compound; system; method; remark; log10 of the net rate per site in s⁻¹ at 150 °C, ignoring competing reactions; log10 of the net rate per site in s⁻¹ at 250 °C, ignoring competing reactions; log10 of the net rate per site in s⁻¹ at 350 °C, ignoring competing reactions; log10 of the net rate per site in s⁻¹ at 450 °C, ignoring competing reactions
a-SiO2 with a surface OH coverage of 4.1 per nm²; reaction O-H* + PH2(tBu) → O-PH(tBu)* + H2 (PH2(tBu) = (tert-butyl)phosphine), A = 1.45 nm², P = 10 Pa; transition-state theory on r2SCAN+rVV10; "this method missed its lab check on sticking probabilities; one patch of a glass that a learned potential made; the slab has a lower form; with estimated vibrations"; -25.0; -20.5; -17.4; -15.2